Calculated properties

- a-SiO₂ with a free-OH surface coverage of 1.4 groups/nm², etch step (*O)2SiF2 + HCl(g) → (*O)SiClF2 + *OH (HCl breaking the Si-O back bond; once the site has reacted with 1 HF), central Si with r(Si–F) = 1.58, 1.58 Å and r(Si–O) = 1.59, 1.60 Å before reaction, scissile bond 1.60 Å, A_cell = 1.45 nm²: HSE06-D3(BJ)//r2SCAN+rVV10 with a CCSD(T) cluster correction (remark: r2SCAN+rVV10 missed its lab check on barriers; one patch of a glass that a learned potential made; one site of one small amorphous model; the surface is metastable, as it has a lower form) activation energy from the adsorbed state 1.41 eV, energy of the transition state with respect to the infinitely separated reactants 1.08 eV, reverse activation energy 0.81 eV, ΔE‡_overall (maximum of Ej − Ei with state j after state i) 1.41 eV